Computed values

At the PBEsol ΔSCF on r2SCAN geometries level, Te-site F in sphalerite-type CdTe (charge +1, atom: Cd with 3 Te at 2.76 Å, 4.1 Å from the defect) (remark: such values missed their lab check, which had only other elements) shows a Cd 3d binding energy shift with respect to the pristine bulk of 0.65 eV.